Computed values

Crystal & Space group & Functional & Result \\
\hline
scheelite-type barium molybdate & - & r²SCAN & Fröhlich polaron binding energy E_p (hole) 310 meV; Fröhlich polaron binding energy E_p (electron) 259 meV \\
cesium silver selenide CsAgSe4 & P212121, No. 19 & r²SCAN & Fröhlich polaron binding energy E_p (hole) 22 meV; Fröhlich polaron binding energy E_p (electron) 17 meV \\
RuSbS & P21/c, No. 14 & r²SCAN & Fröhlich polaron binding energy E_p (hole) 10 meV; Fröhlich polaron binding energy E_p (electron) 15 meV \\
half-Heusler TiPtSn & F-43m, No. 216 & r²SCAN & Fröhlich polaron binding energy E_p (hole) 10 meV; Fröhlich polaron binding energy E_p (electron) 7 meV \\
Zr3O3N2 & Cmcm & r²SCAN & Fröhlich polaron binding energy E_p (hole) 159 meV; Fröhlich polaron binding energy E_p (electron) 166 meV \\
iron trigallide (FeGa3) & P42/mnm, No. 136 & r²SCAN & Fröhlich polaron binding energy E_p (hole) 21 meV; Fröhlich polaron binding energy E_p (electron) 14 meV \\
1T-hafnium diselenide & - & r²SCAN & Fröhlich polaron binding energy E_p (hole) 30 meV; Fröhlich polaron binding energy E_p (electron) 31 meV \\
iron trialuminide (FeAl3) & P42/mnm, No. 136 & r²SCAN & Fröhlich polaron binding energy E_p (hole) 13 meV; Fröhlich polaron binding energy E_p (electron) 16 meV \\
RbBiO2 & C2/c & r²SCAN & Fröhlich polaron binding energy E_p (hole) 189 meV; Fröhlich polaron binding energy E_p (electron) 132 meV \\
rhombohedral perovskite BiAlO3 & - & r²SCAN & Fröhlich polaron binding energy E_p (hole) 227 meV; Fröhlich polaron binding energy E_p (electron) 96 meV \\
magnesium mercury sulfide Mg3HgS4 & Pmn21, No. 31 & r²SCAN & Fröhlich polaron binding energy E_p (hole) 96 meV; Fröhlich polaron binding energy E_p (electron) 41 meV \\
strontium magnesium antimonide Sr2MgSb2 & Cmc21, No. 36 & r²SCAN & Fröhlich polaron binding energy E_p (hole) 20 meV; Fröhlich polaron binding energy E_p (electron) 16 meV \\
RhAsS & Pca21, No. 29 & r²SCAN & Fröhlich polaron binding energy E_p (hole) 5 meV; Fröhlich polaron binding energy E_p (electron) 5 meV \\
ZnIn2Se3S & P1 & r²SCAN & Fröhlich polaron binding energy E_p (hole) 27 meV; Fröhlich polaron binding energy E_p (electron) 13 meV \\
palladium thiophosphate (Pd3P2S8) & P-3m1, No. 164 & r²SCAN & Fröhlich polaron binding energy E_p (hole) 18 meV; Fröhlich polaron binding energy E_p (electron) 15 meV \\
half-Heusler titanium cobalt antimonide & - & r²SCAN & Fröhlich polaron binding energy E_p (hole) 17 meV; Fröhlich polaron binding energy E_p (electron) 21 meV \\
paracostibite (cobalt antimony sulfide) & - & r²SCAN & Fröhlich polaron binding energy E_p (hole) 4 meV; Fröhlich polaron binding energy E_p (electron) 4 meV \\
Ag2SnGeS4 & Pmn21 & r²SCAN & Fröhlich polaron binding energy E_p (hole) 30 meV; Fröhlich polaron binding energy E_p (electron) 30 meV \\
chalcopyrite CuBS2 & - & r²SCAN & Fröhlich polaron binding energy E_p (hole) 17 meV; Fröhlich polaron binding energy E_p (electron) 12 meV \\
half-Heusler TiRhSb & F-43m & r²SCAN & Fröhlich polaron binding energy E_p (hole) 13 meV; Fröhlich polaron binding energy E_p (electron) 11 meV \\
Ga3AlN4 & P-43m & r²SCAN & Fröhlich polaron binding energy E_p (hole) 112 meV; Fröhlich polaron binding energy E_p (electron) 47 meV \\
Ba5SrO6 & C2/m & r²SCAN & Fröhlich polaron binding energy E_p (hole) 256 meV; Fröhlich polaron binding energy E_p (electron) 147 meV \\
indium gallium phosphide In7GaP8 & F-43m, No. 216 & r²SCAN & Fröhlich polaron binding energy E_p (hole) 13 meV; Fröhlich polaron binding energy E_p (electron) 5 meV \\
post-perovskite MgGeO3 & Cmcm & r²SCAN & Fröhlich polaron binding energy E_p (hole) 326 meV; Fröhlich polaron binding energy E_p (electron) 129 meV \\
indium aluminum antimonide In3AlSb4 & P-43m, No. 215 & r²SCAN & Fröhlich polaron binding energy E_p (hole) 3 meV; Fröhlich polaron binding energy E_p (electron) 1 meV \\
copper aluminum selenide CuAl5Se8 & C2, No. 5 & r²SCAN & Fröhlich polaron binding energy E_p (hole) 52 meV; Fröhlich polaron binding energy E_p (electron) 20 meV \\
barium zincate (BaZnO2) & P3121, No. 152 & r²SCAN & Fröhlich polaron binding energy E_p (hole) 284 meV; Fröhlich polaron binding energy E_p (electron) 97 meV \\
chalcopyrite ZnSnAs2 & I-42d & r²SCAN & Fröhlich polaron binding energy E_p (hole) 4 meV; Fröhlich polaron binding energy E_p (electron) 1 meV \\
tricalcium aluminate (Ca3Al2O6) & I4/mmm, No. 139 & r²SCAN & Fröhlich polaron binding energy E_p (hole) 268 meV; Fröhlich polaron binding energy E_p (electron) 183 meV \\
zirconium molybdate (ZrMo2O8) & C2/m, No. 12 & r²SCAN & Fröhlich polaron binding energy E_p (hole) 288 meV; Fröhlich polaron binding energy E_p (electron) 191 meV \\
Sr2MgGe2O7 & P-421m & r²SCAN & Fröhlich polaron binding energy E_p (electron) 128 meV \\
In4AsP3 & Amm2, No. 38 & r²SCAN & Fröhlich polaron binding energy E_p (hole) 10 meV; Fröhlich polaron binding energy E_p (electron) 4 meV \\